DFT results

crystal	symmetry	case	theory	result
(101̄0) Hf₂RuAl₃ surface	No. 194	4.5 Å film	vdW-DF-cx	density of states within about 0.2 eV of the Fermi level 1.070 states/eV per atom
lead tetraborate	No. 31	-	HSE06 hybrid DFT	theoretical widest gap near the Fermi level 5.614 eV; theoretical gap between filled and empty levels 5.614 eV
Ni₅AuCo₂	No. 139	-	HSE06 hybrid DFT	density of states within about 0.4 eV of the Fermi level 0.288 states/eV per atom; spin polarisation near the Fermi level -31.31 %; largest spin moment on one atom 2.201 μB
(010) BaCaNi surface	No. 11	4.2 Å film	DFT (PBEsol)	surface energy 0.58 J/m2